Calculations on Al₀.₅Hf₀.₅O₁.₅N₀.₁₇ in contact with Si with dielectric-dependent PBE0 (remark: a learned potential made the glass; this method failed its lab check) yield a calculated forbidden gap width of the dielectric of 5.748 eV.
Calculations on Sn₀.₃Hf₀.₇O₂ in contact with 4H-SiC with dielectric-dependent PBE0 (remark: a learned potential made the glass) yield a calculated forbidden gap width of the dielectric of 4.969 eV.
Calculations on Zr₀.₂Si₀.₈O₂ in contact with 1L WSe₂ with dielectric-dependent PBE0 (remark: a learned potential made the glass; this method failed its lab check) yield a calculated forbidden gap width of the dielectric of 8.981 eV.
Calculations on Nb₀.₆Hf₀.₄O₁.₄N₀.₆ in contact with 4H-SiC with dielectric-dependent PBE0 (remark: a learned potential made the glass) yield a calculated forbidden gap width of the dielectric of 3.409 eV.
Calculations on Y₀.₆Al₀.₄O₁.₅ in contact with GaN with dielectric-dependent PBE0 (remark: a learned potential made the glass) yield a calculated forbidden gap width of the dielectric of 6.206 eV.
With dielectric-dependent PBE0, we obtain for amorphous Ti0.6Hf0.4O2 on 4H-SiC (remark: a learned potential made the glass) a calculated forbidden gap width of the dielectric of 4.914 eV.
Calculations on B₂Hf₂O₇ in contact with InAs with dielectric-dependent PBE0 (remark: a learned potential made the glass; this method failed its lab check) yield a calculated forbidden gap width of the dielectric of 7.323 eV.
With dielectric-dependent PBE0, we obtain for Hf₀.₅Sc₀.₅O₁.₅N₀.₁₇ in contact with 1L MoTe₂ (remark: a learned potential made the glass; this method failed its lab check) a calculated forbidden gap width of the dielectric of 5.056 eV.
Calculations on Ga₀.₇Zr₀.₃O₁.₆₅ in contact with SiGe with dielectric-dependent PBE0 (remark: a learned potential made the glass; this method failed its lab check) yield a calculated forbidden gap width of the dielectric of 5.301 eV.
Calculations on Ta₀.₇Y₀.₃O₂.₂ in contact with SiGe with dielectric-dependent PBE0 (remark: a learned potential made the glass; this method failed its lab check) yield a calculated forbidden gap width of the dielectric of 5.855 eV.
Calculations on Ta₂O₅ in contact with 1L WSe₂ with dielectric-dependent PBE0 (remark: a learned potential made the glass; this method failed its lab check) yield a calculated forbidden gap width of the dielectric of 5.679 eV.
With dielectric-dependent PBE0, we obtain for Si₀.₈Sc₀.₂O₁.₉ in contact with Si (remark: a learned potential made the glass; this method failed its lab check) a calculated forbidden gap width of the dielectric of 9.053 eV.